Calculated properties

We ran rev-vdW-DF2 on ordered WSe0.5Te1.5 (Pm) (-1.5% axial strain in the [010] direction) and found that its density of electronic states g(E) within roughly 0.4 eV on either side of the Fermi level is 0.275 states/eV per atom, its strain energy Es is 2.034 meV atom⁻¹ and its tension-positive uniaxial stress is -1.675 GPa.

When LaZn3Si2 (P6/mmm) (started as P6/mmm) is calculated with GGA-PBE, the density of electronic states g(E) within roughly 0.4 eV on either side of the Fermi level is 0.457 states/eV per atom.

When HfNbCN (R3m) is calculated with RPBE, the density of electronic states g(E) within roughly 0.4 eV on either side of the Fermi level is 0.328 states/eV per atom.

We ran GFN1-xTB (tight binding) on Mo3ReS8 (Pmm2) ((010) in-plane biaxial strain of +1.6%, no out-of-plane cell relaxation) (remark: doubtful: it relaxed to a cell whose proportions differ from the given one's by over 8%) and found that its density of electronic states g(E) within roughly 0.4 eV on either side of the Fermi level is 0.282 states/eV per atom, its strain energy Es is 5.052 meV atom⁻¹ and its avg. in-plane stress (+ = tension) is 2.802 GPa.